Calculated properties

[DD-RSH-CAM] ordered AlSb0.5As0.5 (space group P-4m2), W substitutional on Al (WAl), ordered alloy: full width at half maximum of the emission band at room temperature for hole capture at charge 0 = 0.27 eV
[HSE] paratellurite (tellurium(IV) oxide), Au substituting for Te: full width at half maximum of the emission band at room temperature for hole capture at charge -2 = 0.63 eV
[HSE] wurtzite CdS, Re substitutional on Cd (ReCd): PL FWHM (300 K, electron capture, initial charge +2) = 0.30 eV
[DD-RSH-CAM] ordered Hf0.5Zr0.5O2 (space group P-1), K substitutional on Zr (KZr), ordered alloy (remark: a charge may not be stable): PL FWHM (300 K, electron capture, initial charge -2) = 0.83 eV
[HSE] alpha-MoTe2, Ge substitutional on Mo (GeMo) (remark: not converged with the cell's size): full width at half maximum of the emission band at room temperature for hole capture at charge -1 = 0.17 eV
[DD-RSH-CAM] ordered Mg0.25Zn0.75Se (space group P-43m), Ge substitutional on Mg (GeMg), ordered alloy (remark: a charge may not be stable): full width at half maximum of the emission band at room temperature for hole capture at charge +1 = 0.46 eV
[DD-RSH-CAM] CdTe, Bi substitutional on Cd (BiCd): full width at half maximum of the emission band at room temperature for hole capture at charge 0 = 0.42 eV
[HSE] ZrSiO4 (space group I41/amd), Be substitutional on Si (BeSi): PL FWHM (300 K, electron capture, initial charge -1) = 0.80 eV
[DD-RSH-CAM] ordered Mg0.75Cd0.25Te (space group P-43m), Ni substitutional on Mg (NiMg), ordered alloy (remark: this method missed its lab check on levels): full width at half maximum of the emission band at room temperature for hole capture at charge -1 = 0.25 eV
[HSE] ordered In0.25Al0.75As (space group P-43m), Ni substitutional on Al (NiAl), ordered alloy (remark: this method missed its lab check on levels): full width at half maximum of the emission band at room temperature for hole capture at charge -2 = 0.23 eV
[HSE] ordered Sc0.125Al0.875N (space group Cm), Gd substitutional on Sc (GdSc), ordered alloy: PL FWHM (300 K, electron capture, initial charge +1) = 0.59 eV
[HSE] MgZnSe2 (space group P-4m2), Nb on Mg's site, an ordered alloy: PL FWHM (300 K, electron capture, initial charge +2) = 0.36 eV
[HSE] Al7BN8 (space group Cm), K substitutional on Al (KAl), atomically ordered alloy, substitution at the 4b Wyckoff site, 4 neighbouring N atoms, average site–N distance 1.90 Å (remark: a lower state may be missing): PL FWHM (300 K, electron capture, initial charge -1) = 0.65 eV
[HSE] luzonite Ga0.75Al0.25As (space group P-43m), Ni substitutional on Al (NiAl), ordered alloy (remark: a charge may not be stable; this method missed its lab check on levels): full width at half maximum of the emission band at room temperature for hole capture at charge -2 = 0.24 eV
[HSE] ordered In0.5Al0.5P (space group P-4m2), Sn substitutional on P (SnP) (remark: not checked against measurements): PL FWHM (300 K, electron capture, initial charge 0) = 0.29 eV
[DD-RSH-CAM] Zn2SnO4 (space group P4122), Sr substitutional on Sn (SrSn): full width at half maximum of the emission band at room temperature for hole capture at charge -1 = 0.65 eV
[DD-RSH-CAM] GaAl7N8 (space group Cm), Re on Al's site, an ordered alloy, on the 4b site with 4 N neighbours at a mean 1.89 Å: PL FWHM (300 K, electron capture, initial charge +2) = 0.61 eV
[HSE] GaN, B substitutional on Ga (BGa): PL FWHM (300 K, electron capture, initial charge +1) = 0.66 eV
[HSE] YAl3N4 (space group Cm), Nb substitutional on Y (NbY), ordered alloy: full width at half maximum of the emission band at room temperature for hole capture at charge +1 = 0.61 eV
[HSE] zinc-blende ZnS, Pd substitutional on Zn (PdZn): PL FWHM (300 K, electron capture, initial charge 0) = 0.32 eV
[DD-RSH-CAM] ordered Ga0.25Al0.75P (space group P-43m), Zr substitutional on Ga (ZrGa), ordered alloy (remark: this method missed its lab check on levels): full width at half maximum of the emission band at room temperature for hole capture at charge 0 = 0.22 eV
[DD-RSH-CAM] GaP, interstitial Mn atom (Mn_i) (remark: a lower state may be missing; this method missed its lab check on levels): full width at half maximum of the emission band at room temperature for hole capture at charge +1 = 0.24 eV
[DD-RSH-CAM] ordered ZnSe0.25S0.75 (space group P-43m), interstitial Mo atom (Mo_i), ordered alloy (remark: a lower state may be missing; this method missed its lab check on levels): full width at half maximum of the emission band at room temperature for hole capture at charge +1 = 0.31 eV
[HSE] MgAl2O4 spinel (space group Fd-3m), Ni substitutional on Al (NiAl) (remark: this method missed its lab check on levels): PL FWHM (300 K, electron capture, initial charge 0) = 0.85 eV
[HSE] YAG (Y3Al5O12), interstitial Fe atom (Fe_i) (remark: a lower state may be missing; this method missed its lab check on levels): PL FWHM (300 K, electron capture, initial charge +3) = 0.75 eV
[DD-RSH-CAM] ordered Mg0.125Zn0.875Se (space group F-43m), Sn substitutional on Zn (SnZn), atomically ordered alloy, substitution at the 4b Wyckoff site, 4 neighbouring Se atoms, average site–Se distance 2.47 Å: full width at half maximum of the emission band at room temperature for hole capture at charge +1 = 0.40 eV
[DD-RSH-CAM] zircon-type HfSiO4, interstitial Ti atom (Ti_i) (remark: a lower state may be missing; this method missed its lab check on levels): full width at half maximum of the emission band at room temperature for hole capture at charge +2 = 0.76 eV
[HSE] ferroelectric LiTaO3 (space group R3c), Mo on Li's site: full width at half maximum of the emission band at room temperature for hole capture at charge +3 = 0.75 eV
[DD-RSH-CAM] trigonal YOF, Br substitutional on F (BrF) (remark: a charge may not be stable): PL FWHM (300 K, electron capture, initial charge +1) = 0.79 eV
[HSE] MgZnO2 (space group Pmc21), K on Zn's site, an ordered alloy (remark: not checked against measurements): PL FWHM (300 K, electron capture, initial charge 0) = 0.63 eV
[DD-RSH-CAM] tetragonal PbTiO3, interstitial Mn atom (Mn_i) (remark: a lower state may be missing; this method missed its lab check on levels): full width at half maximum of the emission band at room temperature for hole capture at charge +2 = 0.48 eV